* hydroxylated rutile SnO2(110), with 4.7 terminal OH and 4.7 bridging OH per nm², surface Sn atom (bonded to 5 O, and to O of the adsorbate; 2.0 Å below the adsorbate-free surface's top heavy atom) beside the adsorbed product of the step OH* + MeSO3H → O3SMe* + H2O, coverage 0.78 per nm²: r2SCAN ΔSCF on r2SCAN+rVV10 geometries (remark: its lab check passed, but had no case like this; its calibration, in a metal, may not carry over; the product may have lower forms) core-level Sn 3d5/2 binding energy (from the vacuum level of the adsorbate-free surface, calibrated to one measured line) 492.46 eV